amorphous HfO2 with 6.7 F per nm², F atom (in ClF; bonded to Cl, and to Hf of the surface) of reacted ClF3 (split into ClF2 (on Hf) and F (on Hf)), coverage 0.84 per nm²; r2SCAN ΔSCF on r2SCAN+rVV10 geometries (remark: its lab check passed, but had no case like this; one small patch, and a learned potential made the glass; the surface is metastable, as it has a lower form; other products may be lower; less sure, as electrons probably drifted into a level that the hole pulls down); core-level F 1s binding energy (from the vacuum level of the adsorbate-free surface, calibrated to one measured line) 690.98 eV
bare monoclinic ZrO2(-111), F atom (bonded to S; one of 5 alike) of intact adsorbed SF6, coverage 0.75 per nm²; PBEsol ΔSCF on r2SCAN+rVV10 geometries (remark: its lab check passed, but had no case like this; less sure, as electrons probably drifted into a level that the hole pulls down); core-level F 1s binding energy (from the vacuum level of the adsorbate-free surface, calibrated to one measured line) 694.25 eV